Simulation summary

NaAgH2F4 in C2/m | HSEsol | calculated band gap 4.44 eV
Cs5Sr2Sb3 in I4/mmm, (100) surface, 11.7 Å film | PBEsol | surface energy 0.27 J/m²
Cu, (0001) slab, about 14 Å thick, with Co for the outermost Cu | PBE | density of states within about 0.2 eV of the Fermi level 0.730 states/eV per atom | spin polarisation near the Fermi level -55.77 % | largest spin moment on one atom 1.770 μB
MoSTe in Cm, No. 8, two-dimensional crystal, 1 layer | PBE+D3(BJ) | ionization potential 5.12 eV